First-principles data

Formula	Case	Functional	Remark	Result
substitutional F on the O site in amorphous In-Ga-O (In:Ga = 1:5)	on a threefold O site with Ga neighbors at 1.85, 1.85 and 1.89 Å in the pristine host, Fermi energy at the conduction band edge, with respect to ½F2 and ½O2	HISS	a learned potential made the glass; not checked against measurements; one site in one model; includes a lasting rearrangement of the glass	formation energy (charge +1) 0.39 eV
silicon monovacancy near the interface of Si2N2O with the (001) face of silicon	2.3 Å past interface 1 into silicon, position bonded to 4 Si, electron chemical potential at the Si VBM, atomic chemical potential from Si	HISS	one site in one model; a nearby site is lower; a lower state of another sort isn't counted; not checked against measurements	formation energy (charge -1) 5.22 eV
uncovered Co(0001) surface	reaction BH3 → BH2* + H* (dissociative adsorption), slab model with a 0.84 nm² lateral cell	transition-state theory on rev-vdW-DF2//r2SCAN+rVV10	r2SCAN+rVV10 missed its lab check on barriers	log10 of the rate constant of crossing the barrier in s⁻¹ (from the adsorbed state, 100 °C) 10.3; log10 of the rate constant of crossing the barrier in s⁻¹ (from the adsorbed state, 200 °C) 11.0; log10 of the rate constant of crossing the barrier in s⁻¹ (from the adsorbed state, 300 °C) 11.5; log10 of the rate constant of crossing the barrier in s⁻¹ (from the adsorbed state, 400 °C) 11.8
m-hafnium(IV) oxide	substitutional Sr on the Hf site adjacent to the O vacancy, 3-fold Hf-coordinated O site, mean distance 2.08 Å, total magnetic moment 0 μB for q = +2 and 1 μB for q = +1, metastable configuration for q = +2	DD-r2SCAN	may be a broken-symmetry spin state; one charge is never the lowest (negative U); the host itself traps this carrier about as well	transition level above valence band (+2/+1) 0.78 eV; transition level below conduction band (+2/+1) 5.80 eV
HF2⁻-induced splitting of TaO(OH)2-OTaO(OH)2 (Ta2O5 model cluster) at its Ta–O bond under aqueous conditions	1 further explicit water, 1 mol/L etchant, metal-first pathway (the new group binds the metal first)	ωB97M-V/SMD//B3LYP-D4	this method missed its lab check; includes the metal's uptake of water; the metal may hold too few waters; with so few waters the separated reactants lie too high, so the etchant seems too reactive; forms with a further bridge, which can be much lower, were left out	electronic energy of the product complex relative to the separated reactants -145.0 kJ/mol
pseudomorphic Si0.5Ge0.5 on Si(001)	interstitial H (charge -1; 7.5 Å into the Si0.5Ge0.5 from the interface; nearest its centre are H at 0.0 Å, Si at 1.6 Å and Si at 2.3 Å) in a stack	PBEsol on HSE06 geometries	atoms' shifts narrowly missed their lab check; one small model of the interface	initial-state Si 2p binding-energy shift caused by the defect (one atom 2.7 Å from the defect's centre) -0.33 eV; initial-state Ge 2p binding-energy shift caused by the defect (one atom 2.8 Å from the defect's centre) -0.22 eV; initial-state Si 2p binding-energy shift caused by the defect (one atom 2.8 Å from the defect's centre) -0.19 eV; initial-state Si 2p binding-energy shift caused by the defect (one atom 3.0 Å from the defect's centre) -0.17 eV; initial-state Ge 2p binding-energy shift caused by the defect (one atom 4.2 Å from the defect's centre) -0.55 eV; initial-state Ge 2p binding-energy shift caused by the defect (mean over 2 atoms 4.4 Å from the defect's centre) -0.17 eV
amorphous InZnO_x (In/Zn = 2/1)	O atom (bonded to 2 In and 2 Zn at 2.01 to 2.42 Å), defect-free, melt-quenched sample 8	DFT (r2SCAN)	such values missed their lab check; a learned potential made the glass	quadrupole coupling C_Q of ¹⁷O -2.49 MHz; field-gradient asymmetry η 0.82
lone Hf adatom on TiN(111) with O filling all the sites that the next N layer would occupy	-	r2SCAN+rVV10	this method missed its lab check on barriers; an idealized termination	hopping diffusion barrier in the easiest direction 1.225 eV